Simulation summary

1. bare Cu(111), reaction [C6H6N]* + Ru(EtCp)(dmpd) → dmpd* + [C6H6N]Ru(EtCp) (Ru(EtCp)(dmpd) = (2,4-dimethylpentadienyl)(ethylcyclopentadienyl)ruthenium) at a full inhibitor layer of aniline (bound by aniline → C6H6N* + ½ H2; 5.4 per nm²), less one molecule per cell,, 1.48 nm² cell, gas at 10 Pa: transition-state theory on optB88-vdW//r²SCAN+rVV10 (remark: not checked against measurements; a higher saddle may lie on the way; a surface atom is drawn up, over an unknown barrier; no saddle was found; the products lie above the transition state; with estimated vibrations) log10 of the site-normalized net reaction rate in s⁻¹ at 150 °C, with competing channels neglected -43.6, log10 of the site-normalized net reaction rate in s⁻¹ at 250 °C, with competing channels neglected -34.9, log10 of the site-normalized net reaction rate in s⁻¹ at 350 °C, with competing channels neglected -29.1
2. NH$_{2}$-functionalized α-cristobalite SiO$_{2}$(101) (4.9 groups nm⁻²), reaction Mo(CO)6 → Mo(CO)5* + CO, cell footprint 1.63 nm²: rev-vdW-DF2//r²SCAN+rVV10 (remark: r2SCAN+rVV10 missed its lab check on barriers; the slab has a lower form; the surface is metastable, as it has a lower form) activation barrier relative to the adsorbed state 1.08 eV, ΔE‡ relative to the separated reactants 0.70 eV
3. bare amorphous HfO$_{2}$ surface, bis(cyclopentadienyl)ruthenium adsorbed, surface cell area 1.19 nm², p = 10 Pa: transition-state theory on HSE06-D3(BJ)//r²SCAN+rVV10 (remark: not checked against measurements; one patch of a glass that a learned potential made) base-10 logarithm of the equilibrium fractional coverage of the intact adsorbate at 250 °C, without reactions -1.2
4. clean Ru(0001), reaction C6H18NSi2* + H2 → SiMe3(NHSiMe3) + H* at a full inhibitor layer of hexamethyldisilazane (bound by SiMe3(NHSiMe3) → Si2C6H18N* + ½ H2; 1.9 per nm²), cell footprint 1.57 nm²: rev-vdW-DF2//r²SCAN+rVV10 (remark: r2SCAN+rVV10 missed its lab check on layers' densities and losses) energy change of reaction from isolated reactants to adsorbed products -0.46 eV, reaction energy from the separated reactants to the separated products 0.45 eV, desorption energy E$_{des}$ of the gas-phase product 0.91 eV
5. clean TiN (100) facet, MoO2Cl2 adsorbed on a full inhibitor layer of 1,2-ethanedithiol (bound by ethanedithiol → C2H5S2* + ½ H2; 3.4 per nm²), cell footprint 1.78 nm²: rev-vdW-DF2//r²SCAN+rVV10 (remark: not checked against measurements; the inhibitors move aside, over an unknown barrier; the reference layer relaxed to a lower form) energy change on adsorption of the intact molecule (negative if bound) -1.70 eV
6. clean W(110), Si2Cl6 adsorbed on a full inhibitor layer of butanethiol (bound by BuSH → C4H9S* + ½ H2; 6.1 per nm²), less one molecule per cell,, cell footprint 1.48 nm²: transition-state theory on optB88-vdW//r²SCAN+rVV10 (remark: not checked against measurements; the reference layer relaxed to a lower form; with estimated vibrations) common logarithm of k$_{des}$ in s⁻¹ for the molecularly adsorbed species leaving intact at 250 °C 11.1, common logarithm of k$_{des}$ in s⁻¹ for the molecularly adsorbed species leaving intact at 400 °C 12.4, common logarithm of k$_{des}$ in s⁻¹ for the molecularly adsorbed species leaving intact at 550 °C 13.2